First-principles data

[RPBE ΔSCF on r²SCAN+rVV10 geometries] pristine Ru(0001), surface Ru atom (bonded to 9 Ru, and to O of the adsorbate; level with the adsorbate-free surface's top heavy atom) beside intact adsorbed H2O, θ = 0.99 nm⁻²: Ru 3d5/2 XPS peak position on a Fermi-referenced binding-energy scale calibrated with one measured line = 279.82 eV, binding energy offset of the ruthenium 3d5/2 photoemission peak from the substrate's own peak = -0.18 eV